compound	system	functional	remark	d$_{33}$ [pm/V]	d$_{31}$ [pm/V]	d$_{15}$ [pm/V]	clamped-film piezoelectric coefficient d33,f along c [pm/V]
wurtzite Al$_{0.67}$Sc$_{0.33}$N with Ca on 6.25% of the cation sites and compensating vacancies on 2.08% of the N sites	stress-free, one quasi-random Al29Sc16Ca3N47 cell, single domain	PBEsol	the same calculation in r2SCAN+rVV10 missed its lab check	29.8	-11.2	-3.8	14.74